Compound	Space group	Case	Theory	Result
ordered ZnSe0.5S0.5	P-4m2	neutral sulfur-on-selenium antisite defect (S_Se), supercell size: 32 atoms	HSE06@PBE	calculated widest gap near the Fermi level 2.693 eV; calculated gap between filled and empty levels 2.693 eV
bismuth disulfide(001) surface	C2/m	13.2 Å thick layer	DFT (PBE)	surface energy 0.09 J/m²
B2 CoGa(110) surface	-	8.2 Å thick layer	PET-OMat-S (machine-learned potential)	surface energy 1.34 J/m²
ScBC	-	(11-20)-oriented slab, ~7 Å thick, outermost Sc replaced by Li	DFT (PBEsol)	work function 3.73 eV
α-HGaO2	Pnma	(010) surface, 4.5 Å film	DFT (PBEsol)	ionization potential 8.42 eV
ordered Sr0.5Ca0.5MgO4	P-1	-	DFT (PBEsol)	volume 11.5 Å³ per atom
MnFePtNi	P4mm	-	r2SCAN meta-GGA	density of states within about 0.2 eV of the Fermi level 0.572 states/eV per atom; mean Fermi velocity 4.629 10⁵ m/s; spin polarisation near the Fermi level -45.98 %; largest spin moment on one atom 3.667 μB
NiAs-type titanium monosulphide	-	molybdenum incorporated on the titanium sublattice (Mo_Ti), 1 of 18 replaced	DFT-LDA	density of states within about 0.4 eV of the Fermi level 0.558 states/eV per atom